DFT results

According to TASK, interstitial H near the interface of pseudomorphic In0.5Ga0.5P on GaAs(001) (5.3 Å into the In0.5Ga0.5P from interface 1, bonded to 1 P at charge +1, bonded to 1 Ga at charge -1) (remark: one site in one model; a metastable level in HSE06; its depth differs with its charge; the same calculation in HSE06 missed its lab check) has a trap energy E_T − E_V for the +1/0 transition, with respect to the GaAs valence band of 1.24 eV and a trap energy E_T − E_V for the 0/-1 transition, with respect to the GaAs valence band of 0.33 eV.
According to r²SCAN, an As vacancy near the interface of pseudomorphic Al0.25Ga0.75As on GaAs(001) (0.7 Å into the GaAs from interface 1, at a site bonded to 4 Ga) (remark: one site in one model; the defect moves or rebonds away from this site; not converged with the cell's size; the same calculation in HSE06 missed its lab check) has a trap energy E_T − E_V for the -1/-3 transition, with respect to the GaAs valence band of 0.64 eV.
At the HISS level, a regular As-As bond with added NH near the interface of Al2O3 on As-terminated GaAs(001) (interface 1 (Al2O3 on the upper As-terminated GaAs(001) face), 1.0 Å into the GaAs) (remark: one site in one model; a lower structure may be missing; the passivant doesn't stay bonded at the defect; includes a wider rearrangement of the stack; the same calculation in HSE06 missed its lab check) shows a trap energy E_T − E_V for the -1/-2 transition, with respect to the GaAs valence band of 0.40 eV.
According to r²SCAN, near-interfacial arsenic vacancy in the HfO2/GaAs(110) system (0.9 Å into the GaAs from interface 1, the upper (110) face of GaAs against HfO2, site bonded to 3 Ga + 1 Hf) (remark: one site in one model; includes a wider rearrangement of the stack; not converged with the cell's size; the same calculation in HSE06 missed its lab check) has a trap energy E_T − E_V for the +1/-1 transition, with respect to the GaAs valence band of 0.39 eV.